{"formula": "sodium cobalt gallium oxide Na₂CoGaO₄", "sg": "R3̄m, rhombohedral", "xc": "r2SCAN+U", "DOS effective mass md* of the conduction band [m_0]": 9.6, "NC (300 K) [cm⁻³]": 7.5e+20, "spacing of the two lowest CBs [eV]": 0.50, "mh* [m_0]": 4.9, "mh* (DOS) [m_0]": 13, "effective density of states at the valence band edge at room temperature [cm⁻³]": 1.2e+21}
{"formula": "BiNiIO₆", "sg": "P3̄1c, trigonal", "xc": "r2SCAN meta-GGA", "DOS effective mass md* of the conduction band [m_0]": 1.5, "NC (300 K) [cm⁻³]": 4.6e+19, "ΔE to next CB (same spin) [eV]": 0.00, "mh* [m_0]": 1.7, "mh* (DOS) [m_0]": 2.4, "effective density of states at the valence band edge at room temperature [cm⁻³]": 9.5e+19}
{"formula": "rhodium niobium oxide RhNbO₄", "sg": "I4₁md, tetragonal", "xc": "r2SCAN meta-GGA", "DOS effective mass md* of the conduction band [m_0]": 5.7, "NC (300 K) [cm⁻³]": 3.4e+20, "spacing of the two lowest CBs [eV]": 0.34, "mh* [m_0]": 1.5, "mh* (DOS) [m_0]": 2.3, "effective density of states at the valence band edge at room temperature [cm⁻³]": 8.7e+19}
{"formula": "lithium strontium copper oxide LiSrCuO₂", "sg": "P2/c, monoclinic", "xc": "r2SCAN meta-GGA", "DOS effective mass md* of the conduction band [m_0]": 0.96, "NC (300 K) [cm⁻³]": 2.4e+19, "spacing of the two lowest CBs [eV]": 0.14, "mh* [m_0]": 1.0, "mh* (DOS) [m_0]": 1.1, "effective density of states at the valence band edge at room temperature [cm⁻³]": 3e+19}